Simulation summary

compound & space group & method & remark & result \\
\hline
rhombohedral LiSbTe2 & #166 & PBEsol & - & hole mass (harmonic mean over directions) 0.414 m_e \\
tetragonal Al2GaPAs2 & #119 & LDA & - & hole mass (harmonic mean over directions) 0.223 m_e \\
monoclinic In2AgLi3Cl6 & #5 & WC & - & hole mass (harmonic mean over directions) 1.122 m_e \\
cubic LiCs2Sb & #216 & r2SCAN & - & hole mass (harmonic mean over directions) 0.852 m_e \\
monoclinic Sn2CdZnP2As2 & #5 & r2SCAN & - & hole mass (harmonic mean over directions) 0.114 m_e; highest zone-centre vibration of the computed cell 328.2 cm⁻¹; energy of mixing from CdSnPAs and ZnSnPAs in the I212121 structure 6.837 meV/atom \\
orthorhombic AlIn2ScN4 & #38 & LDA & doubtful & hole mass (harmonic mean over directions) 1.137 m_e \\
monoclinic AlGa3InAs2Sb3 & #8 & r²SCAN+rVV10 & - & hole mass (harmonic mean over directions) 0.098 m_e; energy of mixing from Ga4AlAs2Sb3 and In4AlAs2Sb3 in the Cm structure 12.66 meV/atom \\
orthorhombic Al3GaSb3As & #25 & r2SCAN & - & hole mass (harmonic mean over directions) 0.178 m_e; highest zone-centre vibration of the computed cell 347.3 cm⁻¹; energy of mixing from GaAl3As4 and GaAl3Sb4 in the Pmm2 structure 30.08 meV/atom \\